Calculated properties

BaGa2H2 (P-3m1), r2SCAN-relaxed structure | PBEsol + Boltzmann transport with a constant mean free path (remark: not checked against measurements) | transverse orbital magnetoresistance Δρ/ρ (averaged over three axes, with field times mean free path at 100 T nm) 2.4 % | transverse orbital magnetoresistance Δρ/ρ (averaged over three axes, with field times mean free path at 1000 T nm) 110 % | longitudinal orbital magnetoresistance Δρ/ρ (averaged over three axes, with field times mean free path at 100 T nm) 0.63 % | longitudinal orbital magnetoresistance Δρ/ρ (averaged over three axes, with field times mean free path at 1000 T nm) 19 %
LaRhGe2 (Cmcm), r2SCAN structure, axes c < a < b | r²SCAN + Boltzmann transport with a constant mean free path (remark: not checked against measurements) | transverse orbital magnetoresistance Δρ/ρ (averaged over three axes, with field times mean free path at 100 T nm) 2.2 % | transverse orbital magnetoresistance Δρ/ρ (averaged over three axes, with field times mean free path at 1000 T nm) 46 % | longitudinal orbital magnetoresistance Δρ/ρ (averaged over three axes, with field times mean free path at 100 T nm) 0.93 % | longitudinal orbital magnetoresistance Δρ/ρ (averaged over three axes, with field times mean free path at 1000 T nm) 21 %
LaPd2Ga3 (P6/mmm), r2SCAN structure | r²SCAN with spin–orbit coupling + Boltzmann transport with a constant mean free path (remark: not checked against measurements) | transverse orbital magnetoresistance Δρ/ρ (averaged over three axes, with field times mean free path at 100 T nm) 3.3 % | transverse orbital magnetoresistance Δρ/ρ (averaged over three axes, with field times mean free path at 1000 T nm) 61 % | longitudinal orbital magnetoresistance Δρ/ρ (averaged over three axes, with field times mean free path at 100 T nm) 1.3 % | longitudinal orbital magnetoresistance Δρ/ρ (averaged over three axes, with field times mean free path at 1000 T nm) 18 %
Zr5AgIn3 (P63/mcm), r2SCAN-relaxed structure | r²SCAN + Boltzmann transport with a constant mean free path (remark: not checked against measurements) | transverse orbital magnetoresistance Δρ/ρ (averaged over three axes, with field times mean free path at 100 T nm) 5.9 % | transverse orbital magnetoresistance Δρ/ρ (averaged over three axes, with field times mean free path at 1000 T nm) 110 % | longitudinal orbital magnetoresistance Δρ/ρ (averaged over three axes, with field times mean free path at 100 T nm) 3.5 % | longitudinal orbital magnetoresistance Δρ/ρ (averaged over three axes, with field times mean free path at 1000 T nm) 46 %
purple plague (gold dialuminide) (Fm-3m), r2SCAN-relaxed structure | PBEsol + Boltzmann transport with a constant mean free path (remark: not checked against measurements) | transverse orbital magnetoresistance Δρ/ρ (averaged over three axes, with field times mean free path at 100 T nm) 0.80 % | transverse orbital magnetoresistance Δρ/ρ (averaged over three axes, with field times mean free path at 1000 T nm) 22 % | longitudinal orbital magnetoresistance Δρ/ρ (averaged over three axes, with field times mean free path at 100 T nm) 0.82 % | longitudinal orbital magnetoresistance Δρ/ρ (averaged over three axes, with field times mean free path at 1000 T nm) 18 %
LuCu4Al8 (I4/mmm), r2SCAN-relaxed structure | HSE06 + Boltzmann transport with a constant mean free path (remark: not checked against measurements) | transverse orbital magnetoresistance Δρ/ρ (averaged over three axes, with field times mean free path at 100 T nm) 3.5 % | transverse orbital magnetoresistance Δρ/ρ (averaged over three axes, with field times mean free path at 1000 T nm) 79 % | longitudinal orbital magnetoresistance Δρ/ρ (averaged over three axes, with field times mean free path at 100 T nm) 1.7 % | longitudinal orbital magnetoresistance Δρ/ρ (averaged over three axes, with field times mean free path at 1000 T nm) 25 %
NbNiAs2 (Pnma), at the r2SCAN equilibrium geometry, lattice constants ordered b < a < c | LAK + Boltzmann transport with a constant mean free path (remark: not checked against measurements) | transverse orbital magnetoresistance Δρ/ρ (averaged over three axes, with field times mean free path at 100 T nm) 2.0 % | transverse orbital magnetoresistance Δρ/ρ (averaged over three axes, with field times mean free path at 1000 T nm) 53 % | longitudinal orbital magnetoresistance Δρ/ρ (averaged over three axes, with field times mean free path at 100 T nm) 1.0 % | longitudinal orbital magnetoresistance Δρ/ρ (averaged over three axes, with field times mean free path at 1000 T nm) 24 %
hexagonal ZrRuAs, r2SCAN-relaxed structure | r²SCAN with spin–orbit coupling + Boltzmann transport with a constant mean free path (remark: not checked against measurements) | transverse orbital magnetoresistance Δρ/ρ (averaged over three axes, with field times mean free path at 100 T nm) 2.5 % | transverse orbital magnetoresistance Δρ/ρ (averaged over three axes, with field times mean free path at 1000 T nm) 57 % | longitudinal orbital magnetoresistance Δρ/ρ (averaged over three axes, with field times mean free path at 100 T nm) 1.2 % | longitudinal orbital magnetoresistance Δρ/ρ (averaged over three axes, with field times mean free path at 1000 T nm) 27 %
Nb5Ga3 (I4/mcm), r2SCAN-relaxed structure | HSE06 + Boltzmann transport with a constant mean free path (remark: not checked against measurements) | transverse orbital magnetoresistance Δρ/ρ (averaged over three axes, with field times mean free path at 100 T nm) 3.5 % | transverse orbital magnetoresistance Δρ/ρ (averaged over three axes, with field times mean free path at 1000 T nm) 69 % | longitudinal orbital magnetoresistance Δρ/ρ (averaged over three axes, with field times mean free path at 100 T nm) 2.0 % | longitudinal orbital magnetoresistance Δρ/ρ (averaged over three axes, with field times mean free path at 1000 T nm) 24 %
CoBe12 (I4/mmm), r2SCAN structure | r²SCAN + Boltzmann transport with a constant mean free path (remark: not checked against measurements) | transverse orbital magnetoresistance Δρ/ρ (averaged over three axes, with field times mean free path at 100 T nm) 0.92 % | transverse orbital magnetoresistance Δρ/ρ (averaged over three axes, with field times mean free path at 1000 T nm) 25 % | longitudinal orbital magnetoresistance Δρ/ρ (averaged over three axes, with field times mean free path at 100 T nm) 0.34 % | longitudinal orbital magnetoresistance Δρ/ρ (averaged over three axes, with field times mean free path at 1000 T nm) 4.7 %
LaRhIn2 (Cmcm), r2SCAN-relaxed structure, a < c < b | HSE06 + Boltzmann transport with a constant mean free path (remark: not checked against measurements) | transverse orbital magnetoresistance Δρ/ρ (averaged over three axes, with field times mean free path at 100 T nm) 1.8 % | transverse orbital magnetoresistance Δρ/ρ (averaged over three axes, with field times mean free path at 1000 T nm) 41 % | longitudinal orbital magnetoresistance Δρ/ρ (averaged over three axes, with field times mean free path at 100 T nm) 0.75 % | longitudinal orbital magnetoresistance Δρ/ρ (averaged over three axes, with field times mean free path at 1000 T nm) 19 %
Li4RhH5 (I4/mmm), r2SCAN-relaxed structure | r²SCAN + Boltzmann transport with a constant mean free path (remark: not checked against measurements) | transverse orbital magnetoresistance Δρ/ρ (averaged over three axes, with field times mean free path at 100 T nm) 0.41 % | transverse orbital magnetoresistance Δρ/ρ (averaged over three axes, with field times mean free path at 1000 T nm) 18 % | longitudinal orbital magnetoresistance Δρ/ρ (averaged over three axes, with field times mean free path at 100 T nm) 0.16 % | longitudinal orbital magnetoresistance Δρ/ρ (averaged over three axes, with field times mean free path at 1000 T nm) 4.8 %
Os2B3 (P63/mmc), r2SCAN-relaxed structure | HSE06 + Boltzmann transport with a constant mean free path (remark: not checked against measurements) | transverse orbital magnetoresistance Δρ/ρ (averaged over three axes, with field times mean free path at 100 T nm) 0.25 % | transverse orbital magnetoresistance Δρ/ρ (averaged over three axes, with field times mean free path at 1000 T nm) 14 % | longitudinal orbital magnetoresistance Δρ/ρ (averaged over three axes, with field times mean free path at 100 T nm) 0.058 % | longitudinal orbital magnetoresistance Δρ/ρ (averaged over three axes, with field times mean free path at 1000 T nm) 2.7 %
PtTe (R-3m), r2SCAN-relaxed structure | LAK + Boltzmann transport with a constant mean free path (remark: not checked against measurements; without dispersion, so weakly bound layers or chains may lie too far apart) | transverse orbital magnetoresistance Δρ/ρ (averaged over three axes, with field times mean free path at 100 T nm) 0.67 % | transverse orbital magnetoresistance Δρ/ρ (averaged over three axes, with field times mean free path at 1000 T nm) 24 % | longitudinal orbital magnetoresistance Δρ/ρ (averaged over three axes, with field times mean free path at 100 T nm) 0.57 % | longitudinal orbital magnetoresistance Δρ/ρ (averaged over three axes, with field times mean free path at 1000 T nm) 23 %
ScNi4Sn (F-43m), r2SCAN structure | r²SCAN + Boltzmann transport with a constant mean free path (remark: not checked against measurements) | transverse orbital magnetoresistance Δρ/ρ (averaged over three axes, with field times mean free path at 100 T nm) 2.2 % | transverse orbital magnetoresistance Δρ/ρ (averaged over three axes, with field times mean free path at 1000 T nm) 43 % | longitudinal orbital magnetoresistance Δρ/ρ (averaged over three axes, with field times mean free path at 100 T nm) 1.2 % | longitudinal orbital magnetoresistance Δρ/ρ (averaged over three axes, with field times mean free path at 1000 T nm) 19 %
WCoP (Pnma), at the r2SCAN equilibrium geometry, lattice constants ordered b < a < c | LAK + Boltzmann transport with a constant mean free path (remark: not checked against measurements) | transverse orbital magnetoresistance Δρ/ρ (averaged over three axes, with field times mean free path at 100 T nm) 1.9 % | transverse orbital magnetoresistance Δρ/ρ (averaged over three axes, with field times mean free path at 1000 T nm) 47 % | longitudinal orbital magnetoresistance Δρ/ρ (averaged over three axes, with field times mean free path at 100 T nm) 0.72 % | longitudinal orbital magnetoresistance Δρ/ρ (averaged over three axes, with field times mean free path at 1000 T nm) 14 %
rock-salt silver monofluoride (Fm-3m), r2SCAN-relaxed structure | r²SCAN + Boltzmann transport with a constant mean free path (remark: not checked against measurements; its Fermi surface is small, so slight doping could change this greatly; it has a gap, or nearly one, in some functional, so may be no metal; the lattice has imaginary phonons at 295 K in one or more functionals) | transverse orbital magnetoresistance Δρ/ρ (averaged over three axes, with field times mean free path at 100 T nm) 2.2 % | transverse orbital magnetoresistance Δρ/ρ (averaged over three axes, with field times mean free path at 1000 T nm) 81 % | longitudinal orbital magnetoresistance Δρ/ρ (averaged over three axes, with field times mean free path at 100 T nm) 0.12 % | longitudinal orbital magnetoresistance Δρ/ρ (averaged over three axes, with field times mean free path at 1000 T nm) 1.3 %
Hg3NbF6 (P-31m), r2SCAN-relaxed structure | HSE06 + Boltzmann transport with a constant mean free path (remark: not checked against measurements; without dispersion, so weakly bound layers or chains may lie too far apart) | transverse orbital magnetoresistance Δρ/ρ (averaged over three axes, with field times mean free path at 100 T nm) 0.79 % | transverse orbital magnetoresistance Δρ/ρ (averaged over three axes, with field times mean free path at 1000 T nm) 25 % | longitudinal orbital magnetoresistance Δρ/ρ (averaged over three axes, with field times mean free path at 100 T nm) 0.098 % | longitudinal orbital magnetoresistance Δρ/ρ (averaged over three axes, with field times mean free path at 1000 T nm) 3.2 %
ordered Mg0.75Cd0.25 (P63/mmc), r2SCAN-relaxed structure | PBEsol + Boltzmann transport with a constant mean free path (remark: not checked against measurements) | transverse orbital magnetoresistance Δρ/ρ (averaged over three axes, with field times mean free path at 100 T nm) 5.8 % | transverse orbital magnetoresistance Δρ/ρ (averaged over three axes, with field times mean free path at 1000 T nm) 110 % | longitudinal orbital magnetoresistance Δρ/ρ (averaged over three axes, with field times mean free path at 100 T nm) 3.1 % | longitudinal orbital magnetoresistance Δρ/ρ (averaged over three axes, with field times mean free path at 1000 T nm) 42 %
Sr2Rh (Fm-3m), r2SCAN-relaxed structure | HSE06 + Boltzmann transport with a constant mean free path (remark: not checked against measurements; the lattice has imaginary phonons at 295 K in one or more functionals) | transverse orbital magnetoresistance Δρ/ρ (averaged over three axes, with field times mean free path at 100 T nm) 0.38 % | transverse orbital magnetoresistance Δρ/ρ (averaged over three axes, with field times mean free path at 1000 T nm) 24 % | longitudinal orbital magnetoresistance Δρ/ρ (averaged over three axes, with field times mean free path at 100 T nm) 0.65 % | longitudinal orbital magnetoresistance Δρ/ρ (averaged over three axes, with field times mean free path at 1000 T nm) 27 %
TiReSi (P-62m), r2SCAN structure | r²SCAN with spin–orbit coupling + Boltzmann transport with a constant mean free path (remark: not checked against measurements) | transverse orbital magnetoresistance Δρ/ρ (averaged over three axes, with field times mean free path at 100 T nm) 1.5 % | transverse orbital magnetoresistance Δρ/ρ (averaged over three axes, with field times mean free path at 1000 T nm) 41 % | longitudinal orbital magnetoresistance Δρ/ρ (averaged over three axes, with field times mean free path at 100 T nm) 0.85 % | longitudinal orbital magnetoresistance Δρ/ρ (averaged over three axes, with field times mean free path at 1000 T nm) 16 %
Lu2NiSn6 (Cmmm), r2SCAN-relaxed structure, a < c < b | r²SCAN + Boltzmann transport with a constant mean free path (remark: not checked against measurements) | transverse orbital magnetoresistance Δρ/ρ (averaged over three axes, with field times mean free path at 100 T nm) 3.1 % | transverse orbital magnetoresistance Δρ/ρ (averaged over three axes, with field times mean free path at 1000 T nm) 78 % | longitudinal orbital magnetoresistance Δρ/ρ (averaged over three axes, with field times mean free path at 100 T nm) 1.4 % | longitudinal orbital magnetoresistance Δρ/ρ (averaged over three axes, with field times mean free path at 1000 T nm) 22 %
TaRuTe4 (Pmn21), crystal structure from r²SCAN, cell edges a, b, c in order of increasing length | HSE06 + Boltzmann transport with a constant mean free path (remark: not checked against measurements; without dispersion, so weakly bound layers or chains may lie too far apart) | transverse orbital magnetoresistance Δρ/ρ (averaged over three axes, with field times mean free path at 100 T nm) 2.5 % | transverse orbital magnetoresistance Δρ/ρ (averaged over three axes, with field times mean free path at 1000 T nm) 100 % | longitudinal orbital magnetoresistance Δρ/ρ (averaged over three axes, with field times mean free path at 100 T nm) 1.3 % | longitudinal orbital magnetoresistance Δρ/ρ (averaged over three axes, with field times mean free path at 1000 T nm) 27 %
Na2In (C2221), r2SCAN structure, axes a < c < b | r²SCAN + Boltzmann transport with a constant mean free path (remark: not checked against measurements; its Fermi surface is small, so slight doping could change this greatly) | transverse orbital magnetoresistance Δρ/ρ (averaged over three axes, with field times mean free path at 100 T nm) 4.3 % | transverse orbital magnetoresistance Δρ/ρ (averaged over three axes, with field times mean free path at 1000 T nm) 200 % | longitudinal orbital magnetoresistance Δρ/ρ (averaged over three axes, with field times mean free path at 100 T nm) 0.68 % | longitudinal orbital magnetoresistance Δρ/ρ (averaged over three axes, with field times mean free path at 1000 T nm) 6.3 %